OH-bearing amorphous Al<sub>2</sub>O<sub>3</sub>, rearranged, recoil ejection of H2O from the surface, entire H<sub>2</sub>O fragment knocked perpendicularly away from the surface, initially held by 1 O–Al bond with its O atom 1.98 Å lower than the highest atom, lateral cell area 1.11 nm², 0 K
functional: r2SCAN
remark: not checked against measurements; a learned potential made the glass
frozen-atom removal energy (to take neutral H2O far away with every atom frozen): 1.85 eV

low-density SiO<sub>2</sub> glass, reaction Si-O + HCl → Si-Cl + H-O of one molecule with one Si-O bond, site-averaged over 3 representative bonds
functional: rev-vdW-DF2 on r²SCAN+rVV10 geometries
remark: the same calculation in r2SCAN+rVV10 missed its lab check on reaction energies; the glass is a bond-switching model
reaction energy (from the free gas and the empty glass, negative if favourable): 1.00 eV